First-principles data

Q: What does HSE06 give for the calcium-zirconium pair (Ca$_{\mathrm{Al}}$–Zr$_{\mathrm{Al}}$) in AlN (spin-1/2 center with charge +1 and roughly C1 symmetry)?
A: The total spin population on the Al atoms is -0.01 electrons, the total spin population on the Ca atoms is 0.05 electrons, the total spin population on the N atoms is 0.96 electrons and the total spin population on the Zr atoms is 0.00 electrons.